DFT results

Task: estimate the hybrid DFT (HSE06) result for the (110) Mn₂FePtNi₂ surface (space group P4mm, No. 99) (slab thickness = 5.8 Å) (remark: doubtful: the run may have ended in a false, metastable or unconverged electronic or spin state).
Answer: magnetic moment per atom 2.36 Bohr magnetons per atom